Simulation summary

[ωB97M-V//PBE0-D3(BJ)] gas-phase reaction Ta(CH3)3Cl2 → Ta(CH3)2Cl2 + CH3 (remark: not checked against measurements): ΔHr(T = 298 K) = 244.5 kJ/mol
[ωB97M-V//PBE0-D3(BJ)] gas-phase reaction ZrCl3(OiPr) → ZrCl3(OH) + propene (remark: not checked against measurements): 298 K reaction enthalpy = 78.5 kJ/mol, reaction free energy at 298 K and 1 bar = 29 kJ/mol, reaction free energy at 500 K and 1 bar = -8 kJ/mol, reaction free energy at 700 K and 1 bar = -46 kJ/mol
[CCSD(T)//PBE0-D3(BJ)] gas-phase reaction Hf(vinyl)(OMe)3 → HfH(OMe)3 + C2H2 (remark: not checked against measurements): 298 K reaction enthalpy = 172.6 kJ/mol
[PBE0-D3(BJ)] gas-phase reaction Ga(nPr)3 → GaH(nPr)2 + propene (remark: not checked against measurements): 298 K reaction enthalpy = 114.1 kJ/mol, reaction entropy at 298 K and 1 bar = 190 J/(mol K)
[PBE0-D3(BJ)//ωB97X-D3(BJ)] the gas-phase reaction Ru(chd)(CO)2 + Si(CH3)(OSiH3)3 → Ru(Si(OSiH3)3)(CH3)(chd)(CO)2, second reactant: a molecular model of a methyl; surface modeled: a low-k organosilicate; chd: 1,3-cyclohexadiene (remark: not checked against measurements): ΔHr(T = 298 K) = -6.4 kJ/mol
[CCSD(T)//PBE0-D3(BJ)] the gas-phase reaction Al(N(CH3)2)2(hfac) → Al(N(CH3)2)(hfac) + N(CH3)2, hfac: hexafluoroacetylacetonate (remark: not checked against measurements): ΔHr(T = 298 K) = 288.9 kJ/mol
[r2SCAN-D4//PBE0-D3(BJ)] the gas-phase reaction Mg(NiPr2)2 → Mg(NHiPr)(NiPr2) + propene (remark: not checked against measurements): 298 K reaction enthalpy = 80.5 kJ/mol
[rev-vdW-DF2//PBE0-D3(BJ)] gas-phase reaction Al(CH3)BrCl → Al(CH3)Br + Cl (remark: not checked against measurements): ΔHr(T = 298 K) = 473.7 kJ/mol
[CCSD(T)//PBE0-D3(BJ)] gas-phase reaction SiH3CH2CHCH2 → CH2CHCH2 + SiH3 (remark: the program warned about an electronic state): ΔHr(T = 298 K) = 300.6 kJ/mol
[ωB97M-V//ωB97X-D3(BJ)] gas-phase oxidative addition RhCp(CO) + H2O → RhHCp(OH)(CO) (remark: this method missed its lab check on transition metals' reaction enthalpies): ΔHr(T = 298 K) = -39.0 kJ/mol, Gibbs free energy of reaction at 100 °C and 1 bar = 17.7 kJ/mol, Gibbs free energy of reaction at 200 °C and 1 bar = 33.0 kJ/mol, Gibbs free energy of reaction at 300 °C and 1 bar = 48.1 kJ/mol, Gibbs free energy of reaction at 400 °C and 1 bar = 63.1 kJ/mol
[ωB97M(2)//PBE0-D3(BJ)] gas-phase reaction CoI2 + SiH4 → CoHI + SiH3I (remark: not checked against measurements; spin-orbit coupling is treated only roughly): 298 K reaction enthalpy = 115.4 kJ/mol
[CCSD(T)//PBE0-D3(BJ)] gas-phase reaction SnCl3(OMe) → SnHCl3 + HCHO (remark: not checked against measurements): 298 K reaction enthalpy = 102.3 kJ/mol